crystal; space group; case; method; remark; result
Ba2OI2; Cmmm, No. 65; -; RPBE; without LO-TO splitting; highest Γ-point phonon frequency 307 cm^-1
GaYN2; P-4m2; -; PBE; without LO-TO splitting; highest Γ-point phonon frequency 583 cm^-1
ordered Zn0.25Cd0.75Te; P-43m, No. 215; -; PBE; -; "lattice parameter a 6.487 Å; density 5.554 g/cm³; mean distance to the closest neighbouring atom 2.753 Å"
Ni3Cu3Sn2; Amm2, No. 38; +1.2% biaxial strain parallel to (100); PBE; -; "longest Ni–X distance (X = first-shell neighbor) 2.887 Å; strain perpendicular to the (100) plane -1.045 %"
GaAl3O6; R3; +4.5% shear strain between [1-100] and [11-20]; r²SCAN; doubtful: it includes the strain energy of another functional's geometry; elastic strain energy 7.868 meV per atom
Cu5NiSn2; Amm2, No. 38; -1% biaxial strain parallel to (010); PBEsol; doubtful; elastic strain energy 1.231 meV per atom
löllingite (iron diarsenide); -; -; HSEsol; -; calculated direct gap Eg,dir 1.390 eV
Sn2Pb3Si3; R3m, No. 160; +1% biaxial strain parallel to (0001); PBE; -; "lattice parameter a 4.528 Å; cell length c 44.46 Å; density 5.952 g/cm³; mean distance to the closest neighbouring atom 2.727 Å; shortest center-to-vertex distance in the Pb coordination polyhedron 2.713 Å; longest Pb–X distance (X = first-shell neighbor) 2.968 Å"
hexagonal tantalum disilicide; -; -; rSCAN; doubtful: it includes the strain energy of another functional's geometry; relative energy E_rel (reference: P6422 structure) 0.01 meV per atom
cubic titanium(IV) carbide; -; +1.5% (001) biaxial strain, out-of-plane dimension fixed; MEAM (force field); -; "elastic strain energy 9.012 meV per atom; average in-plane normal stress (+ tensile, − compressive) 8.607 GPa"
TiNbO4; I-4m2, No. 119; +1.2% biaxial strain parallel to (001); HSE06; -; calculated electronic band gap 0.00 eV
K3MnF6; P-1; -; PBE+U; -; "lattice parameter a 6.015 Å; lattice constant b 6.255 Å; cell length c 6.307 Å"
Si2GeO6; C222; -1.6% biaxial strain in the (001) plane; PET-OMAD-S (machine-learned potential); -; volume per atom 14.5 Å³/atom
Ga2AlSbAs2; I-4m2; -; PBEsol+D3(BJ); -; formation energy per atom -0.21 eV atom⁻¹
Cd2ZnS2Se; P3m1, No. 156; -; PET-OMAD-S (machine-learned potential); -; "C44 15.93 GPa; Poisson's ratio νH in the Hill approximation 0.355; vL (polycrystal) 4.122 km/s; polycrystalline shear wave velocity 1.953 km/s; Debye temperature (elastic) 227.2 K"
W2NbCrN4; P3m1; +2% biaxial strain in the (0001) plane, other dimensions held; r²SCAN; doubtful; elastic strain energy 19.77 meV per atom